Calculated properties

rhombohedral CsAsO₃ (R-3, rhombohedral)
functional: vdW-DF3-opt2
volume: 19 Å³ per atom

0.7 µm AlAs film with a doping density of 1 × 10^15 cm^-3
functional: VASP (PBE)
remark: an upper limit
log10 of the tunnelling current at breakdown: -20 A/cm²

trigonal PbCdI₃ (P-31m, trigonal), (10-12) surface
functional: r²SCAN+rVV10
ionization potential: 5.8 eV

hexagonal NaBaSb (P-62m, hexagonal)
functional: r²SCAN
density: 4.39 g/cm³
energy above competing phases: -76 meV/atom
cohesive energy: 2.96 eV/atom

Si: silicon with 1 B and 2 Zn added, and 1 Si removed, in charge state +1, structure 10a521
functional: r²SCAN
energy from the start: -2.64 eV

TaP (I41md), (110) surface
functional: r²SCAN+rVV10
surface energy: 2.8 J/m²

GaSe doped to 10^17 cm⁻³ with cadmium and grown at 900 °C in 10^−2.5 bar of hydrogen with the anion chemical potential a fraction 0.9 of the way from the anion-poor to the anion-rich limit
functional: VASP (PBEsol with hybrid band edges)
log10 of the holes per cm³: 15.64
log10 of the compensating charge per cm³: 16.83
supersaturation: -0.442 eV

TiN: the TiN(001) surface with 2 Al added and 1 N removed, structure 66048e
functional: our DFT code (PBEsol)
energy from the start: 3.02 eV